Calculated properties

| Formula | Space group | Functional | Density of electronic states at ε_F [per eV per atom] |
|---|---|---|---|
| Ca6IrAu | P-31c | r²SCAN | 0.64 |
| Y2ScSi2 | P4/mbm | r²SCAN | 0.54 |
| Cs3In2Br7 | I4/mmm | r2SCAN+rVV10 | 0.17 |
| Rb3Pu2HfTe6 | C2/m | r2SCAN+rVV10 | 0.70 |
| La2Fe2Sn2C | C2/m | r²SCAN | 0.17 |
| SnTe2 | I4/mmm | r2SCAN+rVV10 | 0.63 |
| Sc6Mg5Al | Cmmm | r²SCAN | 1.00 |
| CoPdSb4 | P2/m | r²SCAN | 0.25 |